Simulation summary

DFT (PBE) gives Co6Pd14Sb7 (R-3) a maximum local spin moment of 1.200 μ_B.